Computed values

Formula	System	Theory	Remark	⁶⁷Zn NMR quadrupolar coupling parameter C_Q [MHz]
amorphous InGaZnO4 of low density (5.24 g/cm³)	Zn atom (bonded to 3 O; to 4 O without the defect; 2.51 Å from the defect) at an O vacancy (charge 0; the missing O was bonded to 2 Ga and 2 Zn; nearest metals Ga at 1.5 Å, Ga at 1.6 Å, Zn at 2.5 Å, Zn at 3.3 Å and Zn at 3.6 Å)	HSE06 on r2SCAN geometries	such values missed their lab check; a learned potential made the glass	54.2